Calculated properties

* Si(100) contacted by Ru₂Si, with interfacial Li: r2SCAN with HSE06 band edges (remark: this method failed its lab check) n-type Schottky barrier 0.68 eV, p-type Schottky barrier 0.44 eV
* orthorhombic MoO₃(100) covered by trigonal Ni₂In₃(0001): r2SCAN+rVV10 with HSE06 band edges (remark: this method failed a lab check: a barrier's change between two metals on one substrate) n-type Schottky barrier 0.24 eV, p-type Schottky barrier 2.97 eV